{"formula": "interstitial H in a-InGaZnO4 at a reduced density of 5.24 g/cm³", "case": "q = +1, hydroxyl site: O coordinated by Ga (2.09 Å), Ga (2.10 Å), Zn (2.15 Å), next O 2.16 Å away from H", "xc": "r²SCAN", "remark": "a learned potential made the glass; this method's wavenumbers just missed their lab check", "ω(O-H), harmonic stretch [cm^-1]": 3666, "length of the O–H bond [Å]": 0.968, "Bader charge of H [e]": 0.57}